orthorhombic CaTeO4 [Pbcn, no. 60]
functional: DFT-r2SCAN
bulk modulus: 95 GPa

(10-12)-oriented trigonal Al2NbTi3 surface [P-3m1, no. 164]
functional: DFT-r2SCAN
surface energy: 2.11 J/m2

orthorhombic Ga2Mg14O17 [Fmm2, no. 42]
functional: r2SCAN+U
density: 3.92 g/cm³

monoclinic ordered Mg0.8Zn0.2O [C2/m, no. 12]
functional: DFT-HSE06
formation energy: -2.52 eV/atom

Mg2GeSiN4 [Pmn21]
functional: DFT-r2SCAN
density: 3.83 g/cm³
energy above competing phases: 55 meV/atom
cohesive energy: 4.89 eV/atom

MgHg4Te5 [I-4m2], start: HSE06
functional: GW (G₀W₀@HSE06)
calculated band gap: 0.66 eV

(201)-oriented trigonal V5Ba5O14 surface [P-3m1, no. 164]
functional: r2SCAN+U
adsorption energy of H on an anion: -0.22 eV

tetragonal In6Ba [I4/mmm, no. 139], slab: large
functional: DFT-r2SCAN
adsorption energy of H by r2SCAN: 0.17 eV